When NbWMoS6 (Cm, no. 8) is calculated with GFN1-xTB (tight binding) (remark: doubtful: it relaxed to a cell whose proportions differ from the given one's by over 8%), the volume per atom is 16.7 Å3/atom.